gaseous ZnEt(NEt2) (name: (diethylamido)(ethyl)zinc) was studied in binary-encounter-Bethe (BEB) theory on G0W0 levels//ωB97X-D3(BJ) (remark: not checked against measurements), where its Maxwellian electron-impact ionization rate coefficient at T_e = 2 eV equals 8.1e-16 m³/s, its Maxwellian electron-impact ionization rate coefficient at T_e = 3 eV equals 5.4e-15 m³/s, its Maxwellian electron-impact ionization rate coefficient at T_e = 5 eV equals 3.2e-14 m³/s and its Maxwellian electron-impact ionization rate coefficient at T_e = 10 eV equals 1.6e-13 m³/s.